Simulation summary

* BN (F-43m), C on B's site next to S on N's site, charge +1, spin 1/2, about C3v symmetry, nucleus: B with 3 N at 1.53 to 1.54 Å and 1 S at 1.77 Å, 3.08 Å from the atom with the most spin, mean of 3 alike: PBEsol on HSE06 geometries isotropic ¹¹B hyperfine coupling constant -3.81 MHz, A_dip(¹¹B) (A∥ = A_iso + 2A_dip) -0.56 MHz, boron-11 quadrupole coupling constant (QCC) 0.64 MHz, N↑ − N↓ in the atom's Voronoi cell 0.010 electrons